Computed values

With r²SCAN+rVV10, we obtain for CaGeN (P4/nmm) a density of 4.47 g/cc, a decomposition energy ΔE_d (compound minus competing phases) of 24 meV per atom, a cohesive energy of 4.53 eV per atom and a DOS(E_F) of 0.17 per eV per atom.
With r²SCAN, quasi-harmonic to first order, we obtain for ErCo3Si2 (Imma, #74) an average linear CTE at room temperature (r2SCAN) of 7.9 10⁻⁶/K, an average linear thermal expansion coefficient from 300 to 1000 K calculated with r2SCAN of 8.8 10⁻⁶/K, a r2SCAN Grüneisen parameter γ at room temperature of 1.56 and a r2SCAN thermal pressure coefficient at room temperature of 4.33 MPa/K.
With r²SCAN, at 300 K with vibrations, we obtain for K4Au2O (I4/mmm) a V(300 K) from r2SCAN with phonon contributions of 32.89 Å³/atom.
With at 0 K, r²SCAN, we obtain for cation-ordered rock salt lithium orthoniobate a largest component of the clamped Pockels tensor of 1.24 pm/V, a maximum clamped electro-optic figure of merit n³r of 8.8 pm/V and a largest clamped electro-optic figure of merit n³r/ε with ε along the field of 0.51 pm/V.
With hybrid DFT (HSE06), we obtain for β-BBO a net spin moment of 0.00 μ_B/atom.
With DFT (r2SCAN), we obtain for PdCd4 (Im-3m, #229) a net spin moment of 0.00 μ_B/atom.
With DFT (PBEsol), we obtain for BaMgGa (P4/nmm) a spin polarization P of the electric current (P < 0 for minority spin) of 0.0 % and a middle plasma frequency divided by the lowest of 3.0.
Calculations on Cs2TlBiCl6 (R-3, #148) with r²SCAN+rVV10 yield a ΔE_f of -1.72 eV per atom.
Calculations on CsFe2P2 (I4/mmm, #139) with r²SCAN+rVV10 yield a net spin moment of 0.00 μ_B/atom.
With a calculation of effective masses (r²SCAN on HSE06's structure, without spin-orbit coupling), we obtain for Sr4CaAu2O8 (I4/mmm, #139) a r2SCAN-calculated average m_h* of 1.72 m_e, a m*_DOS,e of 0.81 m_e, a smallest principal value of the conduction-band effective mass tensor of 0.43 m_e, a m*_e along the heaviest axis of 3.06 m_e, an interband spacing to the next-higher band at the electron band edge of 1.12 eV and a DOS effective mass m_d* for holes of 1.74 m_e.
With DD-r²SCANH with spin-orbit coupling, we obtain for La4O4SeS (P-3m1, #164) a calculated band gap E_g of 3.87 eV.
With DFT (r2SCAN), we obtain for LuPtGe (Pnma, #62) a ΔE_f of -1.18 eV per atom.